{"formula": "a-In–Ga–Zn–O with cation ratio In:Ga:Zn = 2:1:1", "case": "O atom (neighbours Zn at 1.99 Å (which has 4 O), Zn at 2.02 Å (5 O), Zn at 2.06 Å (4 O), In at 2.22 Å (6 O)), undefected host, quenched structure no. 6, broadening width 1 eV, energies corrected to reproduce the experimental peak in ZnO", "xc": "LAK with a full core hole on r2SCAN geometries", "remark": "such values missed their lab check; a learned potential made the glass", "oxygen K-edge XAS onset (0.25 Mb cross-section threshold) [eV]": 532.00, "center of mass of the O K-edge XAS spectrum between 528 and 548 eV [eV]": 538.44, "O K-edge XAS peak position (1st of 3 peaks) [eV]": 534.0, "O K-edge XAS peak position (peak 2 of 3) [eV]": 537.5, "position of the 3rd of 3 oxygen K-edge X-ray absorption peaks [eV]": 543.3}
{"formula": "zinc blende GaP", "sg": "F4̄3m, no. 216", "case": "gallium-site osmium, defect charge of +1", "xc": "r2SCAN meta-GGA", "remark": "such values missed their lab check, which had only other elements; one k-point can split like atoms by about 0.3 eV", "initial-state P 2p core-level shift (CLS) in binding energy vs. pristine bulk, mean over 4 atoms 2.3 Å from the defect centre [eV]": 0.72, "initial-state Ga 2p core-level shift (CLS) in binding energy vs. pristine bulk, mean over 11 atoms 3.9 Å from the defect centre [eV]": 0.29}
{"formula": "reaction Ir(C2H4)2(Cp)* → Ir(C2H4)2* + (Cp)* on Ir(211) precovered with 5.5 H per nm²", "case": "1.82 nm² surface supercell", "xc": "harmonic transition-state theory on rev-vdW-DF2", "remark": "this method missed its lab check on clean surfaces' barriers; an adsorbate's ring lies on the surface, and has nearly left its metal; the barrier may be far too high, as the path may not begin at the reactant's lowest pose; may be too fast, as any rise to the separated fragments isn't counted", "base-10 logarithm of the forward reaction rate constant in s⁻¹ at 200 °C": -1.2, "base-10 logarithm of the forward reaction rate constant in s⁻¹ at 300 °C": 1.2, "base-10 logarithm of the forward reaction rate constant in s⁻¹ at 400 °C": 2.9}
{"formula": "a Ga vacancy near the interface of pseudomorphic Al0.25Ga0.75N on GaN(0001)", "case": "1.0 Å into the Al0.25Ga0.75N from interface 2, the N face, (000-1), of GaN against Al0.25Ga0.75N, at a site bonded to 4 N", "xc": "HSE06 hybrid DFT", "remark": "one site in one model", "total spin magnetization in charge state -1 [μB]": 2, "shortest N···N separation across the vacancy, charge state -1 [angstrom]": 3.44, "maximum on-site spin moment from Hirshfeld partitioning, on N, charge state -1 [μB]": 0.73}